First-principles data

HSE06 gives a Cr_{Ga} center in GaAs (charge q = 0, 2S = 3) (remark: rough, as its electronic state depends on the k-points; rough, as an atom is too loosely held to be harmonic) a Cr–As stretching force constant for the 4 nearest As neighbors of 6.0 eV/Å².